Simulation summary

LiZnIn3Bi4 (space group P-43m), (100) surface / r²SCAN+rVV10 / surface energy 0.52 J/m²
cobalt monosilicide (CoSi) (space group P2₁/c), (0 1 3) surface, nonmagnetic calculation / DFT-r2SCAN / surface energy 2.04 J/m²